{"formula": "BaCu2O4", "sg": "Pnma, orthorhombic", "xc": "r2SCAN+rVV10", "average surface energy of the equilibrium crystal shape [J m-2]": 0.64, "proportion of the equilibrium particle surface occupied by the dominant facet type [%]": 43, "flatness of the Wulff polyhedron": 1.12, "Wulff shape elongation": 2.24, "Wulff crystal sphericity": 0.76, "ΔEf (5 nm particle) [eV/atom]": -1.344}